Computed values

A surface W atom (bonded to 10 W, and to O of the adsorbate; 0.1 Å above the adsorbate-free surface's top heavy atom; one of 3 alike) beside intact adsorbed Si(OEt)4 on uncovered (110) face of tungsten (adsorbate coverage of 0.88 per nm²) was studied in r²SCAN on r²SCAN+rVV10 geometries (remark: partly dissociated, with a bond stretched by over 18%; at best metastable, as a reacted form is lower), where its atoms-in-molecules (AIM) charge on W in the ground state equals 0.26 e, its W Bader charge (core-hole state, incl. hole charge) equals -0.32 e and its highest minus lowest initial-state W 4f7/2 core-level shift (CLS) among like atoms equals 0.13 eV.
an extra W atom in amorphous GeSe (charge +3, mean over cells' lowest sites) was studied in r2SCAN meta-GGA (remark: a learned potential made the glass), where its Bader partial charge of tungsten equals 1.02 e and its total spin moment M_tot equals 1 Bohr magnetons.
Vacancy-mediated tungsten diffusion in AlIr [Pm-3m, No. 221] (substitutional on the Ir site, paired with V_Ir) was studied in r2SCAN meta-GGA (remark: a structure wasn't relaxed in its final electronic state), where its Bader charge on W at the saddle point equals -2.06 e, its transition-state tungsten magnetic moment equals 0 Bohr magnetons, its transition-state relaxation volume equals 5.1 Å³, its closest W-Al contact in the saddle-point configuration equals 2.55 angstrom and its closest W-Ir contact in the saddle-point configuration equals 2.94 angstrom.